Formula, Symmetry, Case, Functional, RPBE molecular adsorption energy of N2 [eV]
Co2InTh2, "P4/mbm, no. 127", (201)-oriented surface, RPBE, -0.32
LaNi2Zn3, "Amm2, no. 38", (011)-oriented surface, RPBE, -0.39
NiSiZr, "Pnma, no. 62", (101)-oriented surface, RPBE, -0.74
B2OsTa2, "Pmmn, no. 59", (001)-oriented surface, RPBE, -1.00